Simulation summary

At the DFT-PBEsol level, the (10-10) surface of Ti6CoS2 (space group P-62m) (5.8 Å film) shows a density of states within about 0.2 eV of the Fermi level of 1.284 states/eV per atom.
According to DFT (r2SCAN), Cu4Ag2Ni (11-20) (space group R3m, rhombohedral) (t_film = 5.3 Å) has a density of states within about 0.2 eV of the Fermi level of 0.442 states/eV per atom, a spin polarisation near the Fermi level of -19.17 % and a largest spin moment on one atom of 0.728 μB.
According to OFR2, Ni5V (100) (space group Cmmm, orthorhombic) (t_film = 7.0 Å) has a density of states within about 0.2 eV of the Fermi level of 1.160 states/eV per atom.
At the DFT (r2SCAN) level, Al2CuNi3Hf2 (11-20) (space group P3m1, trigonal) (t_film = 10.2 Å) shows a density of states within about 0.2 eV of the Fermi level of 0.637 states/eV per atom.
At the DFT-PBEsol level, a thin (110)-oriented layer of Ag8Au (≈12-Å-thick layer, film plane {100} in the underlying cubic frame, outermost Ag exchanged for In) shows a density of states within about 0.2 eV of the Fermi level of 0.367 states/eV per atom.
At the vdW-DF3-opt1 level, In2Ag3La (10-10) (space group P63/mmc, hexagonal) (t_film = 12.4 Å) (remark: doubtful) shows a density of states within about 0.2 eV of the Fermi level of 0.504 states/eV per atom.
At the DFT-PBEsol level, Ti4C2PSe (space group P-6m2, hexagonal) shows a density of states within about 0.2 eV of the Fermi level of 0.399 states/eV per atom, a shear modulus (Hill average) of 133.4 GPa, a Young's modulus (Hill average) of 324.1 GPa, an elastic constant C11 of 327.2 GPa, an elastic constant C12 of 101.5 GPa and an elastic constant C13 of 122.4 GPa.
According to BEEF-vdW, Zr2S3 (010) (space group C2/m, monoclinic) (t_film = 10.7 Å) has a density of states within about 0.2 eV of the Fermi level of 0.500 states/eV per atom.
At the hybrid DFT (HSE06) level, the (100) surface of HfTa2Ge2 (space group P4/mbm) (6.9 Å film) shows a density of states within about 0.2 eV of the Fermi level of 0.601 states/eV per atom.
At the DFT-PBEsol level, PdCo2La6 (11-20) (space group P-31m, trigonal) (t_film = 7.0 Å) shows a density of states within about 0.2 eV of the Fermi level of 1.405 states/eV per atom.
According to DFT (LDA), Al5Sc4Mg (101) (space group P4/mmm, tetragonal) (t_film = 6.2 Å) has a density of states within about 0.2 eV of the Fermi level of 0.988 states/eV per atom.
At the hybrid DFT (HSE06) level, the (110) surface of Rh4PtAl5 (space group P4/mmm) (6.2 Å film) shows a density of states within about 0.2 eV of the Fermi level of 0.274 states/eV per atom.
According to DFT-PBEsol, InAgTi (11-20) (space group P63/mmc, hexagonal) (t_film = 7.0 Å) has a density of states within about 0.2 eV of the Fermi level of 0.989 states/eV per atom.
At the DFT-PBEsol level, ordered Mg1.5Zn1.5La (space group R3m, rhombohedral) shows a density of states within about 0.2 eV of the Fermi level of 0.489 states/eV per atom, a shear modulus (Hill average) of 30.96 GPa, a Young's modulus (Hill average) of 77.64 GPa, an elastic constant C11 of 96.06 GPa, an elastic constant C12 of 35.51 GPa and an elastic constant C13 of 26.56 GPa.
At the DFT-PBEsol level, the (110) surface of Nb5Pd4As4 (space group I4/m) (22.2 Å film) shows a density of states within about 0.2 eV of the Fermi level of 0.480 states/eV per atom.
At the BEEF-vdW level, DyCd2 (space group P6/mmm) shows a density of states within about 0.2 eV of the Fermi level of 2.376 states/eV per atom, a mean Fermi velocity of 1.485 10⁵ m/s, a spin polarisation near the Fermi level of -72.79 % and a largest spin moment on one atom of 4.438 μB.
According to hybrid DFT (HSE06), the (110) surface of GdCrO4 (space group I41/amd) (7.6 Å film) has a density of states within about 0.2 eV of the Fermi level of 0.267 states/eV per atom, a spin polarisation near the Fermi level of 100 % and a largest spin moment on one atom of 6.953 μB.
According to DFT (r2SCAN), AlCo2W (space group P4/mmm, tetragonal) has a density of states within about 0.2 eV of the Fermi level of 0.371 states/eV per atom and a mean Fermi velocity of 4.582 10⁵ m/s.
According to DFT (LDA), Co2C (110) (space group Pnnm, orthorhombic) (t_film = 12.2 Å) has a density of states within about 0.2 eV of the Fermi level of 1.140 states/eV per atom, a spin polarisation near the Fermi level of -34.40 % and a largest spin moment on one atom of 0.999 μB.
According to DFT-PBEsol, Ru4WV5 (space group P4/mmm, tetragonal) has a density of states within about 0.2 eV of the Fermi level of 1.173 states/eV per atom.
According to GAM, InZnAgPd (110) (space group F-43m, cubic) (t_film = 9.0 Å) has a density of states within about 0.2 eV of the Fermi level of 0.366 states/eV per atom.
At the hybrid DFT (HSE06) level, BiSc6O12 (11-20) (space group R-3, rhombohedral) (t_film = 9.4 Å) shows a density of states within about 0.2 eV of the Fermi level of 0.408 states/eV per atom.
At the DFT-PBEsol level, the (010) surface of Mo2Si3C5 (space group Imm2) (7.6 Å film) shows a density of states within about 0.2 eV of the Fermi level of 0.353 states/eV per atom.
According to DFT-PBEsol, Ir2YO6 (11-20) (space group P-31m, trigonal) (t_film = 5.2 Å) (remark: not the ground state) has a density of states within about 0.2 eV of the Fermi level of 0.640 states/eV per atom, a spin polarisation near the Fermi level of 5.95 % and a largest spin moment on one atom of 0.139 μB.
According to DFT-PBEsol, L12 Rh3Sc (311) (t_film = 5.8 Å) has a density of states within about 0.2 eV of the Fermi level of 1.205 states/eV per atom.
According to hybrid DFT (HSE06), Pt3BaAs (space group Cmcm, orthorhombic) has a density of states within about 0.2 eV of the Fermi level of 0.390 states/eV per atom.
According to rVV10, CuNiTe (001) (space group P4/nmm, tetragonal) (t_film = 17.3 Å) has a density of states within about 0.2 eV of the Fermi level of 0.574 states/eV per atom.
At the DFT-PBEsol level, MoVAs4 (010) (space group Cm, monoclinic) (t_film = 4.9 Å) shows a density of states within about 0.2 eV of the Fermi level of 0.688 states/eV per atom.
According to DFT-PBEsol, Mg4Sr (001) (space group I4/m, tetragonal) (t_film = 10.6 Å) has a density of states within about 0.2 eV of the Fermi level of 0.708 states/eV per atom.
At the DFT (r2SCAN) level, In7Pd2Sc (100) (space group I4/mmm, tetragonal) (t_film = 9.0 Å) (remark: doubtful) shows a density of states within about 0.2 eV of the Fermi level of 0.574 states/eV per atom.
At the PBEsol+SOC level, FeLaSi2 (space group Cmcm, orthorhombic) shows a density of states within about 0.2 eV of the Fermi level of 0.581 states/eV per atom.
According to DFT-PBEsol, a (100) film of Ca2MgPt2 (about 9 Å thick, with Ba for the outermost Ca) (remark: doubtful) has a density of states within about 0.2 eV of the Fermi level of 0.474 states/eV per atom.